Task: estimate the PET-OMAD-S (machine-learned potential) result for CsKAgInCl6 in F-43m.
Answer: formation energy from the elements -1.4 eV atom⁻¹

Task: estimate the SCAN result for the point defect Co_{Li} (site 1 of 3) in Li4H3O3Br in P2_1/m (12.5% Co).
Answer: net μ_spin per cell 2 μ_B and largest single-site spin moment (m_max) 1.718 μ_B

Q: What does DFT-PBEsol give for the (0001) face of intermetallic Ni3Sn in P6_3/mmc (4.2 Å film)?
A: The ⟨dNN⟩ is 2.471 Å, the distance between the top and bottom atomic planes of the slab is 2.574 Å and the minimum distance between any two atoms is 2.416 Å.

Task: estimate the hybrid DFT (HSE06) result for a two-dimensional (2D) nanosheet of SnSb2Te4 in R-3m (1 layer).
Answer: computed lowest direct bandgap 0.961 eV

Q: What does DFT-PBEsol give for the (11-20) face of indium aluminum antimonide (In2AlSb3) in P3m1 (6.8 Å film)?
A: The ⟨dNN⟩ is 2.744 Å, the distance between the top and bottom atomic planes of the slab is 5.206 Å and the minimum distance between any two atoms is 2.647 Å.

Q: What does DFT-PBEsol give for the point defect C_{Ge}[0] (site 2 of 2) in Si3CGe2 in P3m1 (24-atom cell, from the pure elements)?
A: The formation energy E_f is 0.4 eV.

Task: estimate the r2SCAN+SOC result for the (100) face of intermetallic RuCuAl4 in I422 (8.9 Å film) (remark: doubtful: it includes the strain energy of another functional's geometry).
Answer: E_surf 1.8 J m-2

Q: What does DFT (r2SCAN) give for the point defect Mg_{In} in titanium indium carbide (Ti2InC) in P6_3/mmc (1 in 8)?
A: The substitution energy is 0.8 eV.

Q: What does DFT-PBE give for a thin (001)-oriented layer of In (about 12 Å thick, with Ag for the outermost In)?
A: The WF is 4.1 eV.

Q: What does DFT-PBE give for WSn2 in P6222?
A: The formation energy from the elements is 0.5 eV atom⁻¹.

Q: What does DFT-PBEsol give for the (101) face of barium manganese phosphide (BaMn2P2) in I4/mmm (7.2 Å film)?
A: The density of states within about 0.2 eV of the Fermi energy is 0.786 states/eV per atom, the spin polarization near EF is -51.77 % and the largest single-site spin moment (m_max) is 2.551 μ_B.

Task: estimate the PET-OMat-S+D3(BJ) (machine-learned potential) result for the (010) face of AlB2P2As in Imm2 (5.2 Å film).
Answer: E_surf 1.4 J m-2

Task: estimate the PET-MAD-S 1.6 (machine-learned potential) result for ordered In0.4Ga0.6As in C2.
Answer: θD from the mean sound velocity 284.0 K

Q: What does DFT-PBE give for the (010) face of gallium aluminum arsenide (Ga2AlAs3) in Imm2 (6.1 Å film)?
A: The computed lowest direct bandgap is 0.812 eV.

Task: estimate the DFT (r2SCAN) result for a thin (110)-oriented layer of ordered Ga0.5Al0.5N (about 8 Å thick ({100} on the underlying cubic axes), with Y for the outermost Al) (remark: doubtful).
Answer: WF 1.9 eV

Task: estimate the DFT-PBEsol result for Ti8V2C3N3 in P3m1.
Answer: density of states within about 0.4 eV of the Fermi energy 0.653 states/eV per atom

Task: estimate the HSE06@PBE result for ordered Mg2Sn0.5Si0.5O4 in F-43m.
Answer: computed band gap Eg 5.0 eV

Task: estimate the TPSS result for a sheet of 2H-SnS2 in P-3m1 (2 layers).
Answer: E_vac − E_CBM 5.2 eV
Measurements on SnS2 (P-3m1) find an electron affinity of 4.16 eV (single crystal, 300 K, slight surface contamination, possible band bending, XPS and IPES).

Task: estimate the RPBE result for the (110) face of ordered Sc0.6In0.2Al0.2N in I4mm (6.6 Å film).
Answer: E_vac − E_CBM 2.3 eV

Q: What does SevenNet-0 (machine-learned potential) give for ordered In0.25Ga0.75P0.5Sb0.5 in Cm?
A: The vt (polycrystal) is 1.928 km s⁻¹ and the θD from the mean sound velocity is 216.2 K.

Q: What does HSE06@PBE give for B2AsSb in P-4m2?
A: The computed band gap Eg is 1.4 eV.

Task: estimate the optB88-vdW result for the (10-10) face of LiSbTe2 in P-3m1 (7.4 Å film).
Answer: VBM depth below vacuum 5.3 eV

Q: What does DFT (LDA) give for intermetallic CrAu4 in I4/m?
A: The net magnetization is 0.7 μB/atom.

Task: estimate the DFT-PBEsol result for the (10-10) surface of 2H-SiC in P63mc (10.7 Å film, hydrogen-capped).
Answer: VBM depth below vacuum 4.9 eV

Task: estimate the HSEsol result for the point defect Sn_{P} (site 1 of 2) in AgMnPO4 in P-1 (1 in 4).
Answer: computed largest gap near EF 1.573 eV, computed E_gap (HOMO-LUMO) 1.573 eV, net μ_spin per cell 19 μ_B and largest single-site spin moment (m_max) 4.590 μ_B

Q: What does DFT (r2SCAN) give for the point defect O_{N} (next to 3 Si) in ordered Ge1.5Si1.5N4 in R3 (1 in 16)?
A: The lattice parameter a is 9.432 Å, the c-axis lattice parameter is 5.765 Å, the ⟨dNN⟩ (dopant site, 3-fold coordination) is 1.882 Å and the volume change per atom is 1.736 %.

Q: What does DFT-PBE give for ZnSiO3 in C2/m?
A: The Si–neighbour distance averaged over the 6 closest atoms is 1.838 Å.

Q: What does DFT-PBE give for the point defect C_{N} in rock-salt ZrN (25% C)?
A: The lattice parameter a is 4.613 Å, the ⟨dNN⟩ (dopant site, 6-fold coordination) is 2.307 Å and the volume change per atom is 1.915 %.

Q: What does rigid-ion Morse (force field) give for the (100) face of barium zirconium oxide (BaZrO3) in I4/mcm (9.0 Å film) (remark: doubtful)?
A: The E_surf is 2.1 J m-2.

Task: estimate the DFT-PBE result for gallium aluminum arsenide (GaAl5As6) in Pmm2.
Answer: lattice parameter a 4.059 Å, unit cell dimension b 12.18 Å, c-axis lattice parameter 5.726 Å, density ρ 3.839 g/cc, ⟨dNN⟩ 2.482 Å and As–neighbour distance averaged over the 4 closest atoms 2.483 Å

Task: estimate the DFT (LDA) result for a two-dimensional (2D) nanosheet of CrSiTeS2 (remark: not the ground state; doubtful: it includes the strain energy of another functional's geometry).
Answer: formation energy from the elements -0.4 eV atom⁻¹

Q: What does PBE+D3(BJ) give for the point defect Bi_{Se} (site 3 of 3) in WSeS in P3m1 (16.7% Bi)?
A: The lattice parameter a is 3.218 Å, the c-axis lattice parameter is 19.06 Å, the ⟨dNN⟩ (dopant site, 3-fold coordination) is 2.951 Å and the volume change per atom is 2.204 %.